Computed values

Compound & Case & Theory & Remark & Result \\
\hline
reaction HF + Si(OH)$_3$(OSiF(OH)$_2$) → 2 SiF(OH)$_3$ in aqueous solution & 1 M undissociated species in pure water, implicit solvent only & ωB97M-V/C-PCM//B3LYP-D4 & checked against only a few measurements & Gibbs free energy change for the reaction at 25 °C -28.9 kJ/mol \\
reaction H$_2$O$_2$ + Zr(OH)$_3$(OZrF$_2$(OH)) → ZrF$_2$(OH)(OOH) + Zr(OH)$_4$ in aqueous solution & 1 M undissociated species in pure water, implicit solvent only & r2SCAN-D4/SMD//B3LYP-D4 & checked against only a few measurements & Gibbs free energy change for the reaction at 25 °C 0.1 kJ/mol \\
reaction Cl$_2$ + Si(OH)$_2$(SiH$_3$)$_2$ → SiCl(OH)$_2$(SiH$_3$) + SiH$_3$Cl in aqueous solution & 1 M undissociated species in pure water, implicit solvent only & r2SCAN-D4/SMD//B3LYP-D4 & checked against only a few measurements & Gibbs free energy change for the reaction at 25 °C -390.3 kJ/mol \\
reaction Br$_2$ + Si(OH)$_2$(SiH$_3$)$_2$ → SiBr(OH)$_2$(SiH$_3$) + SiH$_3$Br in aqueous solution & 1 M undissociated species in pure water, implicit solvent only & PBE0-D3(BJ)/SMD//B3LYP-D4 & checked against only a few measurements & Gibbs free energy change for the reaction at 25 °C -293.6 kJ/mol \\
the aqueous reaction H2O2 + Si(OH)3(NHSi(OH)3) → Si(OH)3(NH2) + Si(OH)3(OOH) & undissociated molecules at 1 mol/L in pure water, no explicit solvent & LC-ωPBE-D3(BJ)/SMD//B3LYP-D4 & checked against only a few measurements & Gibbs free energy change for the reaction at 25 °C -11.6 kJ/mol \\
reaction HF + Sn(OH)(CH$_3$)$_2$(OSn(OH)$_2$(CH$_3$)) → SnF(OH)(CH$_3$)$_2$ + Sn(OH)$_3$(CH$_3$) in aqueous solution & 1 M undissociated species in pure water, implicit solvent only & r2SCAN-D4/SMD//B3LYP-D4 & checked against only a few measurements; the continuum hydrates HF too weakly & Gibbs free energy change for the reaction at 25 °C -50.7 kJ/mol \\
reaction CH$_3$C(O)OOH + Si(OH)$_3$(PH$_2$) → CH$_3$COOH + Si(OH)$_3$(OPH$_2$) in aqueous solution & 1 M undissociated species in pure water, implicit solvent only & PBE0-D3(BJ)/SMD//B3LYP-D4 & checked against only a few measurements & Gibbs free energy change for the reaction at 25 °C -385.5 kJ/mol \\
the aqueous reaction H3PO4 + SiH2(OH)(GeH3) → H2O + P(O)(OH)2(OSiH2GeH3) & undissociated molecules at 1 mol/L in pure water, no explicit solvent & r2SCAN-D4/SMD//B3LYP-D4 & checked against only a few measurements & Gibbs free energy change for the reaction at 25 °C 6.8 kJ/mol \\
CH$_3$COOH + Si(OH)$_3$(OSiF$_3$) → SiF$_3$(OC(O)(CH$_3$)) + Si(OH)$_4$ in water & 1 M undissociated species in pure water, implicit solvent only & r2SCAN-D4/SMD//B3LYP-D4 & checked against only a few measurements & Gibbs free energy change for the reaction at 25 °C 39.7 kJ/mol \\
reaction Si(CH$_3$)$_2$(OSiH$_3$)(CH$_2$CH$_3$) + H$_2$O → Si(OH)(CH$_3$)$_2$(CH$_2$CH$_3$) + SiH$_3$(OH) in aqueous solution & 1 M undissociated species in pure water, implicit solvent only & DLPNO-CCSD(T)/CBS//B3LYP-D4 plus ωB97M-V/SMD solvation & checked against only a few measurements & Gibbs free energy change for the reaction at 25 °C 9.9 kJ/mol \\
aqueous-phase reaction between SiF$_3$(NHCH$_3$) and H$_3$PO$_4$ giving SiF$_3$(OP(O)(OH)$_2$) and CH$_3$(NH$_2$) & 1 M undissociated species in pure water, implicit solvent only & PBE0-D3(BJ)/SMD//B3LYP-D4 & checked against only a few measurements & Gibbs free energy change for the reaction at 25 °C -12.5 kJ/mol \\
aqueous reaction B(NH2)2(NHB(NH2)2) + H3PO4 → B(NH2)3 + P(O)(OH)2(OB(NH2)2) & 1 M undissociated species in pure water, implicit solvent only & r2SCAN-D4/SMD//B3LYP-D4 & checked against only a few measurements & Gibbs free energy change for the reaction at 25 °C -52.1 kJ/mol \\
aqueous reaction H3PO4 + Al(OH)2(NHAlF2(H2O))(H2O) → P(O)(OH)2(OAlF2(H2O)) + Al(OH)2(NH2)(H2O) & 1 M undissociated species in pure water, implicit solvent only & ωB97M-V/SMD//B3LYP-D4 & checked against only a few measurements & Gibbs free energy change for the reaction at 25 °C -62.8 kJ/mol; ΔE$_{rxn}$ (electronic) -64.0 kJ/mol \\
reaction between HCl and Ga(OH)$_2$(NHGaCl$_2$(H$_2$O))(H$_2$O) in water yielding Ga(OH)$_2$(NH$_2$)(H$_2$O) and GaCl$_3$(H$_2$O) & 1 M undissociated species in pure water, implicit solvent only & ωB97M-V/C-PCM//B3LYP-D4 & checked against only a few measurements & Gibbs free energy change for the reaction at 25 °C -51.0 kJ/mol \\
reaction NH$_2$OH + SiH(SiH$_3$)(OSiH$_3$)$_2$ → Si(ONH$_2$)(SiH$_3$)(OSiH$_3$)$_2$ + H$_2$ in aqueous solution & 1 M undissociated species in pure water, implicit solvent only & LC-ωPBE-D3(BJ)/SMD//B3LYP-D4 & checked against only a few measurements & Gibbs free energy change for the reaction at 25 °C -75.9 kJ/mol \\
the aqueous reaction HCl + Sn(OH)3(NHSnF3) → SnF3Cl + Sn(OH)3(NH2) & undissociated molecules at 1 mol/L in pure water, no explicit solvent & LC-ωPBE-D3(BJ)/SMD//B3LYP-D4 & checked against only a few measurements & Gibbs free energy change for the reaction at 25 °C -41.3 kJ/mol \\